DFT results

monoclinic Zn2Sn2As3N in C2 / r2SCAN with spin-orbit coupling / electronic band gap (r2SCAN meta-GGA, SOC included): 0.00 eV
tetragonal HgCdSe2 in P-4m2 / r2SCAN with spin-orbit coupling / electronic band gap (r2SCAN meta-GGA, SOC included): 0.08 eV